With DFT-PBE, we obtain for CMoNNb (space group No. 156) a ΔH$_{f}$ of -0.4 eV/atom.

With PBE+D3(BJ), we obtain for SeTeW (space group No. 160) a ΔH$_{f}$ of -0.3 eV/atom.

With DFT (LDA), we obtain for ordered SnS$_{0.6}$Te$_{0.4}$ (space group No. 139) a ΔH$_{f}$ of -0.4 eV/atom.

With PET-MAD-S 1.6 (machine-learned potential), we obtain for AsF$_{6}$Rb (space group No. 148) a ΔH$_{f}$ of -2.7 eV/atom.

With SevenNet-l3i5 (machine-learned potential), we obtain for BIn$_{2}$LaO$_{6}$ (space group No. 155) a ΔH$_{f}$ of -1.9 eV/atom.

Calculations on Al$_{4}$GeO$_{8}$ (space group No. 12) with revPBE+D3 yield a ΔH$_{f}$ of -2.7 eV/atom.

Calculations on CdZrO3 (space group R3c) with SevenNet-0+D3(BJ) (machine-learned potential) yield a ΔH$_{f}$ of -2.5 eV/atom.

Calculations on ScInP2 (space group P4/mmm) with DFT-PBEsol yield a ΔH$_{f}$ of -0.7 eV/atom.

Calculations on MoWS2Se2 (space group P3m1) with PBE+D3(BJ) yield a ΔH$_{f}$ of -0.8 eV/atom.

Calculations on Cd$_{2}$Se$_{3}$Zn (space group No. 156) with DFT-PBEsol yield a ΔH$_{f}$ of -0.6 eV/atom.

Calculations on ordered Pt$_{2}$Ge$_{0.5}$Si$_{0.5}$ (space group No. 187) with DFT-PBEsol (remark: doubtful: it includes the strain energy of another functional's geometry) yield a ΔH$_{f}$ of -0.3 eV/atom.

Calculations on GeSb$_{2}$Se$_{2}$Te$_{2}$ (space group No. 160) with PW91 yield a ΔH$_{f}$ of 0.0 eV/atom.

Calculations on CoRh (space group No. 156) with DFT-PBEsol yield a ΔH$_{f}$ of 0.1 eV/atom.

Calculations on CNNbW (space group No. 6) with DFT (LDA) yield a ΔH$_{f}$ of -0.5 eV/atom.

Calculations on ordered PbZr$_{0.5}$Ti$_{0.5}$O$_{3}$ (space group No. 38) with DFT (r2SCAN) yield a ΔH$_{f}$ of -2.7 eV/atom.

With DFT-PBE, we obtain for Ag$_{2}$GeLi (space group No. 225) a ΔH$_{f}$ of -0.2 eV/atom.

Calculations on ordered In$_{0.5}$Ga$_{0.5}$S$_{0.5}$Se$_{0.5}$ (space group No. 160) with TPSS (remark: doubtful: it includes the strain energy of another functional's geometry) yield a ΔH$_{f}$ of -0.5 eV/atom.

Calculations on rock-salt HfN (space group No. 225) with revTPSS yield a ΔH$_{f}$ of -1.9 eV/atom. Measurements on it find a formation enthalpy of -88.24 kcal/mol (cubic).

With PET-OMat-S (machine-learned potential), we obtain for SnCdTe2 (space group R-3m) a ΔH$_{f}$ of -0.3 eV/atom.

Calculations on BaSrCr2O6 (space group Fm-3m) with DFT-PBEsol (remark: not the ground state) yield a ΔH$_{f}$ of -2.4 eV/atom.

Calculations on WS3 (space group P-421m) with DFT-PBE (remark: doubtful: it includes the strain energy of another functional's geometry) yield a ΔH$_{f}$ of 0.0 eV/atom.

With DFT-PBE, we obtain for FePr$_{2}$S$_{4}$ (space group No. 166) a ΔH$_{f}$ of -1.7 eV/atom.

With PET-OMAD-S (machine-learned potential), we obtain for Sn2SeTe (space group R-3m) a ΔH$_{f}$ of -0.4 eV/atom.

With DFT-PBE, we obtain for Si$_{2}$W (space group No. 70) a ΔH$_{f}$ of 0.0 eV/atom. In the lab, Si2W (I4/mmm) shows a formation enthalpy of -22.2 kcal/mol (298 K).